DFT results

HSE06 (relaxed in HSE06) run on O interstitial in amorphous Ga2O3, site that at defect charge 0 hosts a peroxo group, with two O–Ga bonds of 2.07 and 2.08 Å from one O and two of 1.92 and 1.96 Å from the other (remark: a learned potential made the glass; not checked against measurements, and a related check on crystals missed; one site in one model) finished: transition level ε(0/-1) measured down from the CBM = 1.16 eV, transition level ε(-1/-2) measured down from the CBM = 1.85 eV, transition level ε(0/-2) measured from the VBM = 1.95 eV, transition level ε(0/-1) measured from the VBM = 2.29 eV, transition level ε(-1/-2) measured from the VBM = 1.60 eV
HSE06 (relaxed in HSE06) run on hydrogen substituting for oxygen (H_O) in a-InGaZnO4 at a low density of 5.53 g/cm³, site-averaged value (remark: a learned potential made the glass; not checked against measurements; the RPA puts such levels lower in energy; some of its traps are shallow in r2SCAN, and may ionise in a larger cell) finished: transition level ε(+1/-1) measured down from the CBM = -0.44 eV, Ec − E(+1/-1), both charge states taken after any downhill hop = -0.56 eV
DD-PBE0 run on oxygen interstitial (O_i) in amorphous In-Ga oxide with In:Ga = 1:2, site with a peroxide configuration at q = 0, O–Ga and O–In bonds of 1.95 and 2.25 Å on one O and 1.97 and 2.30 Å on the other, respectively (remark: a learned potential made the glass; not checked against measurements, and a related check on crystals missed; a single hole may be bound too weakly; one site in one model; includes a lasting rearrangement of the glass; a lower form of another sort isn't counted) finished: transition level ε(0/-1) measured down from the CBM = 1.15 eV, transition level ε(-1/-2) measured down from the CBM = 2.14 eV, transition level ε(0/-1) measured from the VBM = 2.65 eV, transition level ε(-1/-2) measured from the VBM = 1.66 eV
hybrid DFT (HSE06) run on self-trapped holes (peroxide, charge state +2) in amorphous In-Ga-O (In:Ga = 1:1), on atoms at most a few Å from an O site at the VB maximum, starting bond distances to Ga/In/In = 1.85/2.02/2.22 Å (remark: a learned potential made the glass; not checked against measurements, and a related check on crystals missed; one site in one model) finished: transition level ε(+2/0) measured down from the CBM = 1.36 eV, transition level ε(+2/0) measured from the VBM = 1.23 eV
hybrid DFT (HSE06) run on oxygen interstitial (O_i) in amorphous Ga-Zn oxide with Ga:Zn = 1:1, peroxide site, bond lengths at q = 0: O–Zn 1.96 and 1.98 Å on one end, O–Ga 1.91 Å and O–Zn 2.17 Å on the other (remark: a learned potential made the glass; not checked against measurements, and a related check on crystals missed; a single hole may be bound too weakly; one site in one model) finished: transition level ε(0/-1) measured down from the CBM = 1.04 eV, transition level ε(-1/-2) measured down from the CBM = 1.58 eV, transition level ε(0/-1) measured from the VBM = 2.13 eV, transition level ε(-1/-2) measured from the VBM = 1.59 eV
hybrid DFT (HSE06) run on N_O in amorphous In-Ga-Zn-O (In:Ga:Zn = 3:2:1), O site originally coordinated by two Ga at 1.86 and 1.95 Å and one In at 2.15 Å (remark: a learned potential made the glass; not checked against measurements, and a related check on crystals missed; the RPA puts such levels lower in energy; one site in one model) finished: transition level ε(+1/-1) measured down from the CBM = 0.62 eV
hybrid DFT (HSE06) run on O at an interstitial site in amorphous In-Ga-Zn oxide (In:Ga:Zn = 2:1:1 at. ratio), at a site where it rests at charge 0 as a peroxide ion, with O bonded to In at 2.25 Å, In at 2.30 Å, In at 2.63 Å, and O bonded to In at 2.18 Å, In at 2.29 Å, In at 2.30 Å (remark: a learned potential made the glass; not checked against measurements, and a related check on crystals missed; the RPA puts such levels lower in energy; one site in one model; includes a lasting rearrangement of the glass) finished: transition level ε(0/-2) measured down from the CBM = 1.03 eV
hybrid DFT (HSE06) run on peroxide defect formed by hole self-trapping (charge state +2) in amorphous In-Ga-Zn-O (In:Ga:Zn = 2:1:3), on atoms at most a few Å from an O site at the VB maximum, starting bond distances to Zn/In/In = 1.93/2.04/2.07 Å (remark: a learned potential made the glass; not checked against measurements, and a related check on crystals missed; one site in one model) finished: transition level ε(+2/0) measured down from the CBM = 1.47 eV, transition level ε(+2/0) measured from the VBM = 0.79 eV
hybrid DFT (HSE06) run on N on O's site in amorphous In-Zn oxide (In:Zn = 2:1), at an O site originally bonded to In at 2.13 Å, In at 2.17 Å, In at 2.18 Å, In at 2.24 Å (remark: a learned potential made the glass; not checked against measurements, and a related check on crystals missed; a single hole may be bound too weakly; one site in one model) finished: transition level ε(+1/0) measured down from the CBM = -0.13 eV, transition level ε(0/-1) measured down from the CBM = 0.40 eV, transition level ε(+1/0) measured from the VBM = 1.95 eV, transition level ε(0/-1) measured from the VBM = 1.41 eV
hybrid DFT (HSE06) run on oxygen interstitial (O_i) in amorphous In-Zn oxide with In:Zn = 5:1, at a site where it rests at charge 0 as a peroxide ion, with O bonded to In at 2.19 Å, In at 2.26 Å, In at 2.37 Å, and O bonded to In at 2.18 Å, Zn at 2.20 Å, In at 2.23 Å (remark: a learned potential made the glass; not checked against measurements, and a related check on crystals missed; the RPA puts such levels lower in energy; one site in one model) finished: transition level ε(0/-2) measured down from the CBM = 0.51 eV
hybrid DFT (HSE06) run on self-trapped holes (a peroxide at charge +2) in amorphous In-Ga-Zn oxide (In:Ga:Zn = 5:1:6), on atoms within a few Å of an O site at the top of the valence band, originally bonded to Ga at 1.88 Å, Zn at 2.00 Å, In at 2.15 Å, Zn at 2.17 Å (remark: a learned potential made the glass; not checked against measurements, and a related check on crystals missed; one site in one model; includes a lasting rearrangement of the glass) finished: transition level ε(+2/0) measured down from the CBM = 1.31 eV, transition level ε(+2/0) measured from the VBM = 0.85 eV
dielectric-dependent range-separated hybrid r2SCAN run on CH3 on the nitrogen site in freestanding monolayer h-BN (remark: one charge is never the lowest in HSE06 (negative U); the conduction band edge is a weakly bound state; such values missed their lab check) finished: transition level ε(+2/+1) measured down from the CBM = 7.17 eV, transition level ε(-1/-2) measured down from the CBM = 1.16 eV
HISS run on F_O in amorphous In-Ga-Zn-O (In:Ga:Zn = 1:3:6), in place of an O atom that was bonded to four Zn atoms at 1.97, 1.97, 1.98 and 2.07 Å (remark: a learned potential made the glass; not checked against measurements; one site in one model; the ion has left its site, so it's more like an interstitial near a neutral vacancy) finished: transition level ε(+1/-1) measured down from the CBM = -0.18 eV
HSE06 (relaxed in HSE06) run on H at an interstitial site in amorphous In-Ga-Zn oxide (In:Ga:Zn = 3:1:2 at. ratio), number of atoms: 168, sample index: 6 (remark: a learned potential made the glass; not checked against measurements; the RPA puts such levels lower in energy) finished: position of the (+1/-1) defect level below the bottom of the conduction band (energetically most favourable site for each charge, hydride centres only at -1) = -1.04 eV, EC − ε(+1/-1) with each charge state at its lowest-energy site = -1.00 eV
HISS run on oxygen interstitial (O_i) in amorphous In-Ga oxide with In:Ga = 1:5, site that at defect charge 0 hosts a peroxo group, with two O–Ga bonds of 1.91 and 2.07 Å from one O and two of 1.98 and 2.29 Å from the other (remark: a learned potential made the glass; not checked against measurements, and a related check on crystals missed; one site in one model) finished: transition level ε(0/-2) measured down from the CBM = 1.55 eV, transition level ε(0/-2) measured from the VBM = 2.63 eV
hybrid DFT (HSE06) run on H at an interstitial site in amorphous In-Ga-Zn oxide (In:Ga:Zn = 2:3:1 at. ratio), number of atoms: 174, sample index: 6 (remark: a learned potential made the glass; not checked against measurements; the RPA puts such levels lower in energy) finished: position of the (+1/-1) defect level below the bottom of the conduction band (energetically most favourable site for each charge, hydride centres only at -1) = -0.68 eV, EC − ε(+1/-1) with each charge state at its lowest-energy site = -0.21 eV